Formula & Case & Functional & Remark & Stable charge with the Fermi level at the VBM of 4H-SiC [e] & Stable charge with the Fermi level at the CBM of 4H-SiC [e] \\
\hline
O_i near the SiO2/4H-SiC(11-20) interface & 1.7 Å into the 4H-SiC from interface 2, bonded to 3 Si at charge +2, bonded to 1 C + 1 Si at charge -2 & r2SCAN & one site in one model; shallow levels aren't counted; includes a wider rearrangement of the stack; the defect moves or rebonds away from this site & 2 & -2 \\